Calculated properties

Formula & Case & Functional & Remark & 1σ spread of the In 3d core-level binding-energy shift over 35 sites where that atom is In [eV] \\
\hline
amorphous InGaZnO4 (cooled at 270 K/ps) & metal with a share of the trapped electrons at interstitial H (charge -1; with two electrons trapped on metals) & HSE06 ΔSCF on r2SCAN geometries & not checked against measurements; a learned potential made the glass; some sites may ionize in a larger cell; some sites aren't minima in HSE06; some sites include a lasting rearrangement of the glass; most sites are probably less stable than at charge +1 & 0.30 \\